Computed values

DFT-r2SCAN predicts that the LiPd$_{6}$Ge(100) surface (space group #225) has a surface energy of 1.4 J/m². DFT-r2SCAN predicts that the NbWB(061) surface (space group #63) has a surface energy of 3.6 J/m². DFT-r2SCAN predicts that the Cu$_{8}$Mg$_{4}$Ge$_{4}$Te$_{15}$Cl(001) surface (space group #8) has a surface energy of 0.3 J/m². DFT-r2SCAN predicts that the Hf$_{6}$Ir$_{7}$Al$_{16}$(110) surface (space group #225) has a surface energy of 2.0 J/m².